Simulation summary

Al2 Ca6 O1 in C2/m / r²SCAN (remark: the magnetic order is undecided) / maximum local magnetic moment 0.03 μB / saturation magnetic polarisation Js 0.05 T / magnitude of the spin polarization at the Fermi level 2 %
Ge2 Te3 in C2/c, temperature: 300 / r2SCAN+rVV10 / r2SCAN Boltzmann-transport lattice thermal conductivity κl along the best-conducting direction at 300 K 0.70 W/m·K / mean κ_lat at 300 K with no phonon–isotope scattering (r2SCAN phonon BTE) 0.57 W/m·K / 4ph scattering rate Γ_4ph normalised by the total rate for heat-carrying modes at 300 K (BTE with r2SCAN force constants) 15.9 % / r2SCAN BTE mean free path Λ50 at 50% thermal conductivity accumulation at 300 K 26.9 nm / BTE-calculated LTC along the a axis at 300 K using r2SCAN 0.62 W/m·K / b-axis κl at T = 300 K obtained by solving the BTE with the r²SCAN functional 0.70 W/m·K
Gd1 Li1 Te2 in R-3m / HSE / computed bandgap 1.60 eV
Al1 Ga1 O4 Zn1 in Imma / HSE / computed bandgap 5.10 eV
In7 Te10 in R32 / r²SCAN / optical dielectric constant 8.42
(001)-oriented Co1 O3 Sr2 surface in Immm / r2SCAN+rVV10 / E_vac − EF 1.58 eV
sodium hexafluoroarsenate in R-3 / BSE on r2SCAN / F K-edge linear dichroism 0.17 Mb / Bethe-Salpeter exciton binding energy Eb of the first F 1s absorption peak 4.8 eV
Al1 In1 N2 in Pmc21 / evGW0 / computed bandgap 2.94 eV [expt.: Al0.5In0.5N (alloy, wurtzite, P63mc): optical gap 2.56 eV (film, sputtered on sapphire, degenerate n-type 10^20-10^21 cm-3, Burstein-Moss shifted)]
Au4 Ca1 Cd2 in I4/mmm / the bands' velocities (r2SCAN, with PBEsol's spin-orbit correction) / intraband plasma energy at the r2SCAN level 5.26 eV
Cd1 Hg2 S1 Te2 in Cmc21 / r2SCAN+rVV10 / elastic shear modulus 14 GPa / E 37 GPa
Sr(OH)Cl in P63mc, (10-10) surface / r2SCAN+rVV10 / ionisation energy 6.43 eV
O12 Sn1 V4 in C2 / r2SCAN+rVV10 / magnetic moment 0.00 Bohr magnetons per atom
Cu2 Hg1 In2 S5 in Cm / r²SCAN / magnetic moment 0.00 Bohr magnetons per atom
ScOsB2 in Pnma / r²SCAN / ρ 9.47 g/cm^3 / decomposition energy (negative if stable) -22 meV atom⁻¹ / cohesive energy 6.87 eV/atom / total DOS at the Fermi energy 0.32 per eV per atom
(001)-oriented Cl4 I1 Tl1 surface in Fddd / r²SCAN / surface energy σ 0.07 J/m2
Ca1 Hg3 in P63/mmc / r2SCAN, intrinsic part, bands filled at 300 K / σSH (r2SCAN, spin ∥ spin current) 57 ħ/e S/cm / spin Hall conductivity σSH from the r2SCAN meta-GGA 519 ħ/e S/cm
L12 NbRu3 in Pm-3m / GGA-PBEsol / volume 14.3 Å^3/atom
(001)-oriented As1 Cu1 Hf1 Si1 surface in P4/nmm / r²SCAN / surface energy σ 1.45 J/m2
rhombohedral indium monoselenide / r2SCAN+rVV10 / elastic shear modulus 16 GPa / E 40 GPa
Lu2 Mo1 O6 in C2/c / an optimally tuned hybrid (PBE-based) / optimally tuned short-range exact-exchange fraction 29.2 % / quadratic spread of the Wannier function used to tune the functional 1.16 Å²
Cs2 O3 Sn2 in Pnma / Boltzmann equation in r2SCAN+rVV10 / proportion of κL due to wave-like phonon tunnelling at 300 K (Boltzmann equation, r2SCAN) 12.88 % / average phonon linewidth-to-frequency ratio at 300 K from the Boltzmann transport equation with r2SCAN 4.02 % / isotropic average of the lattice thermal conductivity tensor at 300 K (Boltzmann transport, r2SCAN meta-GGA) 1.11 W/m·K
B4 V1 W2 in Immm / r²SCAN / elastic shear modulus 220 GPa / E 538 GPa
orthorhombic perovskite LaTmO3 / r²SCAN (remark: 4f moments left out) / magnetic moment 0.00 Bohr magnetons per atom
O7 W1 Y3 in Cmcm / r2SCAN+U+rVV10 / volume 13.0 Å^3/atom